{"compound": "InGaB3N5", "space_group": "Cm", "method": "r2SCAN", "density ρ [g cm⁻³]": 5.688, "⟨d_NN⟩ [angstrom]": 1.671, "unit-cell parameter a [angstrom]": 14.73, "b-axis length [angstrom]": 2.821, "c [angstrom]": 4.209, "lattice angle β of the conventional cell [degrees]": 106.6}